monoclinic N3 Nb4 Ti2 (Cm, no. 8), tungsten on the niobium site (WNb) (site 3 of 3), substituted fraction x = 1/12 | HSE (remark: doubtful: it includes the strain energy of another functional's geometry) | substitution energy: 1.1 eV
Bi2 I2 S1 Se1, bromine on the iodine site (BrI) (site 2 of 2) in a sheet, substituted fraction x = 1/12 | SevenNet-0 (machine-learned potential) | substitution energy: -0.4 eV
TiCu2Al (Fm-3m), Ta substituting for Ti, 1 in 8 | optPBE-vdW (remark: doubtful: it includes the strain energy of another functional's geometry) | substitution energy: 1.1 eV
trigonal Cr1 Na1 Se2 (P-3m1, no. 164), cobalt on the chromium site (CoCr), substituted fraction x = 1/9 | HSE | substitution energy: 1.7 eV
Y3NbRu4 (P4/mmm), Ni substituting for Ru (8-fold site), 1 in 16 | r²SCAN | substitution energy: -0.2 eV
TiSnTaSe6 (P3m1), Pb substituting for Sn, 1 in 4 | vdW-DF3-opt1 (remark: doubtful: it includes the strain energy of another functional's geometry) | substitution energy: 1.2 eV
Ta5GaB2 (Fmmm), C substituting for B, 1 in 8 | GGA-PBEsol | substitution energy: 0.8 eV
cubic Al16 Ir7 Ti6 (Fm-3m, no. 225), zinc on the aluminum site (ZnAl) (13-fold site), substituted fraction x = 1/16 | GGA-PBEsol | substitution energy: 1.0 eV
cubic Pt1 Sb1 Se1 (P2<sub>1</sub>3, no. 198), indium on the antimony site (InSb), substituted fraction x = 1/16 | HSE (remark: doubtful) | substitution energy: -0.6 eV
gamma-Nb4N3 (I4/mmm), Cl substituting for N (site 1 of 2), 1 in 15 | HSE | substitution energy: 4.2 eV
cubic Al2 Co1 Cu1 (Fm-3m, no. 225), lithium on the copper site (LiCu), substituted fraction x = 1/8 | GGA-PBEsol | substitution energy: 0.1 eV
monoclinic ordered In<sub>0.6</sub>Ga<sub>0.4</sub>As<sub>0.2</sub>Sb<sub>0.8</sub> (C2, no. 5), silicon on the gallium site (SiGa) (site 2 of 2), substituted fraction x = 1/6 | optPBE-vdW (remark: doubtful) | substitution energy: 1.1 eV
stannite Cu2ZnSiTe4 (I-42m), Bi substituting for Te, 1 in 16 | AM05 (remark: doubtful: it includes the strain energy of another functional's geometry) | substitution energy: 1.1 eV
Zr3GeO8 (I-42m), Ti substituting for Zr (8-fold site), 1 in 12 | PET-OMat-S (machine-learned potential) | substitution energy: 2.4 eV
Mg2CdHgSe4 (I-42m), Te substituting for Se, 1 in 16 | PET-OMat-S (machine-learned potential) | substitution energy: 0.6 eV
LuPt2Si2 (P4/nmm), Y substituting for Lu, 1 in 8 | N12 (remark: doubtful: it includes the strain energy of another functional's geometry) | substitution energy: -0.3 eV
AlB2-type scandium diboride (P6/mmm, no. 191), selenium on the boron site (SeB), substituted fraction x = 1/16 | r2SCAN+SOC | substitution energy: 1.9 eV
orthorhombic Al2 Cu1 Ga3 O8 (Imm2, no. 44), sulfur on the oxygen site (SO) (next to 2 Al and 2 Ga), substituted fraction x = 1/16 | GGA-PBEsol | substitution energy: 3.5 eV
rhombohedral PdTe (palladium monotelluride) (R-3m, no. 166), selenium on the tellurium site (SeTe), substituted fraction x = 1/14 | r2SCAN+rVV10 | substitution energy: 0.1 eV
alpha-titanium, palladium on a lattice site (PdTi), substituted fraction x = 1/36 | GGA-PBEsol | substitution energy: -0.9 eV
orthorhombic Ag1 Au5 (Cmmm, no. 65), palladium on the silver site (PdAg), substituted fraction x = 1/6 | GGA-PBEsol | substitution energy: -0.1 eV
Hf2Zr3Se7Te3 (P1), Sb substituting for Se (site 4 of 7), 1 in 14 | r2SCAN+D3(BJ) | substitution energy: 2.5 eV
zinc blende aluminum phosphide (F-43m, no. 216), palladium on the aluminum site (PdAl), substituted fraction x = 1/27 | r2SCAN+D3(BJ)-ATM (remark: doubtful: it includes the strain energy of another functional's geometry) | substitution energy: 2.7 eV
pyrite-type magnesium peroxide, iridium on the magnesium site (IrMg), substituted fraction x = 1/8 | BEEF-vdW | substitution energy: 6.3 eV